DFT results

o-hafnium oxide (Pca2₁), complex formed by a Ta-on-Hf substitution and an Y-on-Hf substitution, charge +1, spin 1/2, about C1 symmetry, nucleus: Hf with 7 O at 2.08 to 2.25 Å, 2.11 Å from the atom with the most spin by hybrid DFT (HSE06) (remark: the electron may be partly the host's own; the isotropic part lacks core polarization) → isotropic component of the ¹⁷⁷Hf hyperfine tensor -19.1 MHz, dipolar ¹⁷⁷Hf hyperfine coupling constant T (A∥ = a_iso + 2T) -0.64 MHz